Calculated properties

r²SCAN predicts that Nb₄Mo₃Pt [Pmmm] (+1.5% isotropic strain within the (001) plane) (remark: without LO-TO splitting) has a maximum zone-center phonon frequency (no LO-TO splitting) of 247 cm⁻¹. OFR2 predicts that Hf₂CuH₂ [I4/mmm] has a theoretical electronic band gap of 0.00 eV. HISS gives Pt₂RhCu₃ [P4/mmm] a DOS within ~0.2 eV of EF of 0.297 states/eV per atom, a spin polarisation near the Fermi level of -14.81 % and a largest local magnetic moment (spin contribution) of 1.539 μ_B. r2SCAN+D3(BJ)-ATM gives Al₂Se₅ [I4/m] a total (electronic + ionic) dielectric constant of 21.5.